Simulation summary

Sc₃HfZn₄ in P4/mmm, neutral vacancy on the Sc sublattice (VSc) (site 1 of 2), 32-atom cell by r2SCAN meta-GGA → mean outward shift of the defect site's first shell of neighbours -0.241 Å, largest shift of a host atom 0.245 Å